Computed values

Cu (space group Fm3̄m, cubic), solute W on the (111) surface, unreconstructed, with the B step (close-packed, with a triangular microfacet), on the vicinal (332) surface with terraces 11.7 Å wide, one W per 7.6 Å of step, with W attached to the step as an adatom by r2SCAN+rVV10 on rescaled PBEsol geometries → W site moment, m(W) 2.0 μ_B
ZrB2 (space group P6/mmm), W migration by the interstitial mechanism by DFT-r2SCAN → magnetic moment of W in the lowest-energy state 0.0 μ_B, ground-state relaxation volume 32.7 Å3, closest W-B contact in the lowest-energy structure 2.01 Å
Hf (space group P6₃/mmc, hexagonal), vacancy-mediated migration of W, on Hf's site, paired with a vacancy of Hf by DFT-r2SCAN → magnetic moment of W in the lowest-energy state 0.0 μ_B, ground-state relaxation volume -15.9 Å3, closest W-Hf contact in the lowest-energy structure 2.92 Å
Mo (space group Im3̄m, cubic), solute W on the (110) surface, unreconstructed, with the step along [1-11], on the vicinal (5 4 -1) surface with terraces 11.5 Å wide, one W per 8.1 Å of step, with W in place of a top-layer Mo atom at the step's foot by DFT-PBEsol → W site moment, m(W) 0.0 μ_B
interstitially incorporated W in amorphous Ti₃₇Al₂₇C₃₆, relaxed from the largest voids, mean over sites by DFT-r2SCAN (remark: a learned potential made the glass) → magnetic moment on W at its relaxed site 0.0 μ_B, relaxed NN distance around W 2.10 Å